{"compound": "InSnSiAs", "space_group": "R3m", "method": "r2SCAN+rVV10", "formation energy from the elements [eV atom⁻¹]": -0.1}
{"compound": "Ta6CoSb", "space_group": "#200", "method": "r²SCAN", "formation energy from the elements [eV atom⁻¹]": 0.0}